Calculated properties

hR24-tungsten triboride [R-3m, rhombohedral] | r2SCAN | percent change of axes for 1 percent of volume (a) 0.30 | percent change of axes for 1 percent of volume (c) 0.41
hexagonal Y3CuGeS7 [P63, hexagonal] | r2SCAN | percent change of axes for 1 percent of volume (a) 0.14 | percent change of axes for 1 percent of volume (c) 0.72
monoclinic InTe2 [C2/m, monoclinic] | r2SCAN+rVV10 | percent change of axes for 1 percent of volume (a) 0.27 | percent change of axes for 1 percent of volume (b) 0.12 | percent change of axes for 1 percent of volume (c) 0.61
Ba3CrN3 [P63/m] | r2SCAN | percent change of axes for 1 percent of volume (a) 0.55 | percent change of axes for 1 percent of volume (c) -0.11
LaIrP [I41md] | r2SCAN | percent change of axes for 1 percent of volume (a) 0.40 | percent change of axes for 1 percent of volume (c) 0.20